First-principles data

Li2Ca (Fd-3m)
functional: PBEsol
density of states within about 0.2 eV of the Fermi energy: 0.863 states/eV per atom

TiOCl (Pmmn, orthorhombic), -1.5% biaxial strain in the (001) plane
functional: LDA
density of states within about 0.2 eV of the Fermi energy: 0.441 states/eV per atom
⟨σ∥⟩ (tension positive): -3.434 GPa

BaZnVO4 (I4mm, tetragonal), at 2.5 GPa
functional: rev-vdW-DF2
density of states within about 0.2 eV of the Fermi energy: 0.381 states/eV per atom

TaSe2, two-dimensional (2D) nanosheet
functional: r²SCAN
density of states within about 0.2 eV of the Fermi energy: 0.560 states/eV per atom

Cu, at 5 GPa
functional: PBEsol
density of states within about 0.2 eV of the Fermi energy: 0.291 states/eV per atom
Fermi velocity averaged over the Fermi surface: 11.07 10⁵ m/s
melting temperature Tm: 1606 K
measured: Cu (fcc, Fm-3m) at ambient pressure: melting point = 1083 °C (in vacuum)

Ti2MoN3 (Immm, orthorhombic), at 12 GPa
functional: WC
density of states within about 0.2 eV of the Fermi energy: 0.434 states/eV per atom

Pt
functional: PBEsol
density of states within about 0.2 eV of the Fermi energy: 1.860 states/eV per atom
Fermi velocity averaged over the Fermi surface: 4.194 10⁵ m/s

Pb2TiAsO6 (Fm-3m, cubic), at 4 GPa
functional: PBE
density of states within about 0.2 eV of the Fermi energy: 0.162 states/eV per atom